Computed values

compound & symmetry & system & method & remark & surface formation energy [J m-2] \\
\hline
L21 InCu₂Lu & - & (110) face, 9.3 Å film & DFT (PBE) & - & 1.20 \\
Pb₂OFCl & Cmme, orthorhombic & (110) face, 10.6 Å film & SevenNet-l3i5 (machine-learned potential) & - & 0.30 \\
RbCsCl₂ & P4/mmm, tetragonal & (110) face, 6.7 Å film & PET-OMat-S (machine-learned potential) & - & 0.09 \\
TiGeO4 & I41/a & (001) surface, 7.7 Å film & LDA+U & doubtful: it includes the strain energy of another functional's geometry & 0.95 \\
Bi₂Sb₂STe₅ & Cm, monoclinic & (010) face, 8.5 Å film & r2SCAN meta-GGA & doubtful: it includes the strain energy of another functional's geometry & 0.21 \\
niobium phosphide & I4₁md, tetragonal & (110) face, 5.9 Å film & PET-OMat-S (machine-learned potential) & - & 2.12 \\
Cu₂As & P4/nmm, tetragonal & (001) face, 11.9 Å film & PBEsol+D3(BJ) & doubtful: it includes the strain energy of another functional's geometry & 1.64 \\
cobalt disilicide & P4/mmm, tetragonal & (110) face, 5.7 Å film & DFT (PBEsol) & - & 1.43 \\
PdSe2 & Pa-3 & (001) surface, 15.8 Å film & MACE-MPA-0 (machine-learned potential) & - & 0.19 \\
sodium lanthanum titanate & I4̄2m, tetragonal & (100) face, 10.9 Å film & DFT (PBE) & - & 0.80 \\
PdPtGeSi & Pmc2₁, orthorhombic & (010) face, 18.5 Å film & DFT-LDA & doubtful: it includes the strain energy of another functional's geometry & 2.12 \\
In₂CaP₂ & P6₃/mmc, hexagonal & (112̄0) face, 4.0 Å film & PW91 & doubtful: it includes the strain energy of another functional's geometry & 0.63 \\
Sn₂STe & Cm, monoclinic & (010) face, 4.3 Å film & DFT (PBE) & doubtful: it includes the strain energy of another functional's geometry & 0.09 \\
InGaAsBi & R3m, rhombohedral & (112̄0) face, 11.0 Å film & DFT (PBEsol) & - & 0.46 \\
tetragonal tungsten disilicide & - & (110) face, 6.8 Å film & DFT-LDA & - & 2.59 \\
Pt2GeSi & P21/m & (010) surface, 7.3 Å film & DFT (PBE) & doubtful: it includes the strain energy of another functional's geometry & 1.25 \\
scandium tantalate & C2/c, monoclinic & (010) face, 16.2 Å film & DFT (PBE) & - & 0.93 \\
Zr₂HfN₃ & P3̄m1, trigonal & (101̄0) face, 8.4 Å film & PET-OMAD-S (machine-learned potential) & - & 2.81 \\
In₅P₄As & R3m, rhombohedral & (112̄0) face, 4.2 Å film & MACE-MPA-0 (machine-learned potential) & - & 0.46 \\
AlGaNAs & P3m1, trigonal & (112̄0) face, 3.5 Å film & PET-MAD-S 1.6 (machine-learned potential) & - & 0.15 \\
GeSi3C3Sn & P3m1 & (11-20) surface, 5.1 Å film & PET-OMat-S (machine-learned potential) & - & 1.09 \\
In₂PAs & P3m1, trigonal & (112̄0) face, 4.2 Å film & revPBE & doubtful: it includes the strain energy of another functional's geometry & 0.34 \\
TiPtSi & Pnma & (010) surface, 5.7 Å film & DFT (PBEsol) & - & 2.53 \\
aluminum nitride & - & (101̄0) face, 10.8 Å film & DFT (PBEsol) & - & 2.31 \\